Calculated properties

formula & system & theory & remark & result \\
\hline
hydrogenated amorphous silicon carbonitride (SiCN:H) with 39% H (modelled as Si36N22C28H54) & reaction Si-N + H2O → Si-OH + H-N of one molecule with one Si-N bond, at one 1.72 Å bond picked as typical, with the attacked Si bonded to 3 N and 1 C, and the leaving N to 1 H and 2 Si at angles of 118° and 128° to the bond, in the product & r2SCAN+rVV10 & the glass is a bond-switching model & Bader charge on the attacked Si atom 3.09 e; net atomic charge of the leaving N from Bader analysis -1.63 e; AIM charge on the oxygen atom from the reactant molecule -1.53 e; Bader charge q(H) of the transferred atom 0.48 e \\
a-InGaZnO (In:Ga:Zn = 1:2:1) & Ga atom (bonded to 5 O; 2.57 Å from the defect) at interstitial H (charge -1; as a hydroxyl; nearest metals Ga at 2.5 Å, Ga at 2.6 Å, Ga at 2.6 Å, Ga at 2.6 Å and In at 2.6 Å) & HSE06 on r2SCAN geometries & such values missed their lab check; a learned potential made the glass; metals trap two of the electrons, and in HSE06 such forms are almost never as stable as charge +1 & ⁷¹Ga QCC (C_Q) -23.5 MHz \\
zinc blende GeSi & vacant Ge site, an ordered alloy, charge -1, spin 1/2, about Cs symmetry, nucleus: Ge with 4 Si at 2.40 to 2.47 Å, 5.62 Å from the atom with the most spin & DD-PBE0 on HSE06 geometries & a lower, rearranged state exists; the state is in doubt; the ground state is unsure & net unpaired spin inside the atomic Voronoi polyhedron 0.053 electrons \\
fragmentation of an isolated As(SiH$_3$)$_3$ molecule into As(SiH$_3$)$_2$⁻ and SiH$_3$ upon electron attachment & - & ωB97M-V//ωB97X-D3(BJ) & not checked against measurements & thermodynamic threshold (T = 0 K) 0.73 eV \\
dissociation of adsorbed Mo(NH$_2$)Cl$_2$ into adsorbed Mo(NH$_2$)Cl and Cl on Mo/N-terminated β-Mo$_2$N(001) & - & rev-vdW-DF2 & - & length of the breaking Mo-Cl bond in the transition state 3.36 Å; absolute value of the transition-state imaginary frequency, frozen slab 51 cm^-1; net Bader charge of the adsorbate at the transition state -1.00 e; ΔZPE‡ (forward) -0.01 eV \\
gas-phase reaction BMe3(PMe3) → BMe3 + PMe3 & - & ωB97M-V//PBE0-D3(BJ) & this method missed its lab check & bond dissociation enthalpy at 298 K 68.1 kJ/mol; Gibbs free energy change of the reaction at 298 K and 1 bar 12 kJ/mol; Gibbs free energy change of the reaction at 500 K and 1 bar -24 kJ/mol; Gibbs free energy change of the reaction at 700 K and 1 bar -59 kJ/mol \\
gas-phase dissociative ionization e⁻ + InMe2(nBu) → InMe(nBu)⁺ + CH3 + 2 e⁻ & - & ωB97M-V//ωB97X-D3(BJ) & not checked against measurements & thermodynamic threshold (T = 0 K) 8.27 eV \\
a-Si$_3$N$_4$ surface bearing 4.3 NH$_2$ groups and 4.3 NH groups per nm² & reaction N-H* + MoCl5 → N-MoCl4* + HCl at a full inhibitor layer of trichloro(propyl)silane (bound by Si(nPr)Cl3 + H* → SiC3H7Cl2* + HCl; 2.6 per nm²), less one molecule per cell,, cell footprint 1.16 nm² & r2SCAN+rVV10 & not checked against measurements; from a constrained structure, not a true saddle; its edge-sharing tetrahedra may be unusually reactive; one patch of a glass that a learned potential made; the slab has a lower form & apparent activation energy relative to the separated reactants 0.40 eV; activation barrier from the adsorbed state 1.15 eV; transition-state energy difference between the inhibited and uninhibited surfaces (inhibited − uninhibited, each at its best site) 1.39 eV \\
reaction Ru(cymene)(chd)* → Ru(cyclo[CH2CHCHCHCHCH])(cymene)* + H* on Ru(0001) precovered with 5.7 NH per nm² & 1.59 nm² cell, chd: 1,3-cyclohexadiene, cymene: p-cymene & RPBE//rev-vdW-DF2 & it binds differently on the clean surface & change in transition-state energy from the clean surface, with both energies relative to the gas 0.63 eV \\
W(NtBu)2(NMe2)2 adsorbed on α-cristobalite SiO2(101) with 4.9 single silanols per nm² & associative (non-dissociative) adsorption at 0.61 nm⁻² & r2SCAN+rVV10 & this method missed its lab check & adsorption energy E$_{ads}$ (negative = exothermic) -1.10 eV \\
HCl adsorbate on the clean (111) surface of iridium & coverage 0.98 per nm², reacted: split into Cl (on Ir) and H (on Ir), 1 Cl-H bond opened & vdW-DF2 & the same calculation in r2SCAN+rVV10 missed its lab check; other products may be lower & E$_{ads}$ for reactive adsorption from the gas phase (negative if exothermic) -0.86 eV \\
amorphous Nb$_2$O$_5$ network & one H2 molecule, at the migration bottleneck of one glass model, inside a ring with 6 Nb and 6 O members, centred 2.03 Å from the nearest atom before gas insertion, tightest contact 2.04 Å from guest H to host O & r2SCAN+rVV10 & a learned potential made the glass & length of the jump through the saddle point 5.3 Å; Δr$_{max}$ of the glass atoms (initial to final state of the jump) 0.3 Å; single-jump E$_a$ from the less stable side (coarser settings) 0.16 eV; E$_m$ of that single hop from its lower-energy site (coarser settings) 0.87 eV \\
a free-standing (100) film of 8 cation layers cut from anatase (I41/amd) TiO2 & 2×1 cell, with 4 H2O taken up on each face per 72 Å² cell & one-shot HSE06 on r2SCAN+rVV10 orbitals and geometries & not checked against measurements; sensitive to the arrangement of H; one-shot gaps come out too wide in this compound; the k-mesh can miss a band edge & electron affinity from the bulk CBM, averaged over both surfaces 3.33 eV \\
F-covered W(110) (8.0 F atoms per nm² on the terrace) & etch step *WF3 + *F → WF4(g) (the W is an adatom, and takes F from the terrace), simulation cell with a 1.13 nm² cross-section parallel to the surface & RPBE//r2SCAN+rVV10 & not checked against measurements; a higher saddle may lie on the way; a structure isn't fully relaxed & effective barrier including desorption, defined as the largest rise from any state to a later state 2.67 eV \\
SiFClI⁻(g) → SiClI⁻(g) + F(g) & - & ωB97M-V//ωB97X-D3(BJ) & not checked against measurements & dissociation energy at 0 K 6.22 eV \\
an isolated pair of neutral P and Sn atoms & lowest electronic state found, relative to the separate atoms & scalar-relativistic Hartree-Fock & not checked against measurements & pair potential V(r) at r = 0.25 Å 8017.9 eV; pair potential V(r) at r = 0.3 Å 5352.9 eV; pair potential V(r) at r = 0.35 Å 3708.8 eV; pair potential V(r) at r = 0.4 Å 2607.0 eV; pair potential V(r) at r = 0.45 Å 1882.9 eV; pair potential V(r) at r = 0.5 Å 1396.9 eV \\
hexagonal close-packed Ti & Ti-vacancy-assisted migration of Ti-site Ag, path: the lowest for long-range travel within one plane & RPBE & a rival form or path lies close; the same calculation in PBEsol missed its lab check & lowest principal value of the elastic dipole difference, saddle point minus orientation-averaged ground state (positive = expansive) -3.8 eV; intermediate principal value of the saddle-point elastic dipole tensor relative to the orientation-averaged ground state (positive = expansive) -0.3 eV; largest eigenvalue of ΔP$_{ij}$ = P$_{ij}$(saddle) − ⟨P$_{ij}$(ground state)⟩ averaged over orientations (positive for lattice expansion) 6.8 eV \\
isolated slab with 3 metal-atom layers built from bulk non-polar Pbcn Hf$_{0.5}$Zr$_{0.5}$O$_2$ in the (110) orientation & orientation given in the axes of a 5.0 × 5.7 × 5.2 Å cell, Hf planes alternating with Zr planes, both faces clean & r2SCAN+rVV10 & the same calculation in HSE06 missed its lab check; the k-mesh can miss a band edge & bulk-referenced ionization potential (average of the two surfaces) 6.94 eV \\
AlN(10-10), with one F on each top Al and one H on each top N & band of the Al-F stretch of F bonded to Al (one mode per cell), cell covering 0.9 square nanometres & rev-vdW-DF2 & not checked against measurements & IR intensity per cell with the field normal to the surface 190 km/mol \\
a-InGaZnO (In:Ga:Zn = 3:1:2) & Zn atom (bonded to 3 O; to 4 O without the defect; 1.93 Å from the defect) at an O vacancy (charge 0; the missing O was bonded to 1 In, 1 Ga and 2 Zn; nearest metals Ga at 1.7 Å, Zn at 1.8 Å, Zn at 1.9 Å, In at 2.6 Å and Ga at 3.3 Å) & r²SCAN & such values missed their lab check; a learned potential made the glass & ⁶⁷Zn C_Q -18.1 MHz; quadrupolar asymmetry 0.77 \\
bare Cu(111) & reaction C4H9S* → C4H9* + S* at a full inhibitor layer of butanethiol (bound by BuSH → C4H9S* + ½ H2; 6.1 per nm²), 1.48 nm² cell & r2SCAN+rVV10 & this method missed its lab check on layers' densities and losses & activation energy (E$_{act}$) 1.55 eV \\
anatase TiO2 with 1 Zr for Ti in 8 formula units & (001) film at 0% biaxial strain, space group P-42m, the ideal anatase cell's axes a ≤ b, single domain at 0 K and fixed strain & r2SCAN+rVV10 with PBEsol's Born charges and ε∞ & this method missed its lab check & avg. static dielectric constant κ 61.3; through-thickness static relative permittivity 25.8; a-axis static dielectric constant 79.1; static relative permittivity along the b axis 79.1; c-axis static κ 25.8 \\
NiCp(NO) adsorbed on Si-terminated NiSi2(111) & - & optB88-vdW//rev-vdW-DF2 & the same calculation in rev-vdW-DF2 missed its lab check & E$_{ads}$ (negative if bound) -1.71 eV; E$_{form}$ (ref. Ni(s), CH$_4$(g), NH$_3$(g), H$_2$O(g), H$_2$(g)) 7.42 eV \\
tetragonal (P42/nmc) Hf$_{0.5}$Zr$_{0.5}$O$_2$:Sr with Sr at a cation-site fraction of 3.12% and compensating V_O at an O-site fraction of 1.56% & zero stress, one Zr$_{16}$Hf$_{15}$SrO$_{63}$ special quasirandom structure (SQS) & r2SCAN+rVV10 & the tetragonal cell is distorted, and is tetragonal only on average; the atoms moved further after the cell was relaxed, which leaves some stress & density 8.090 g cm⁻³; effective polar-mode frequency 228 cm^-1 \\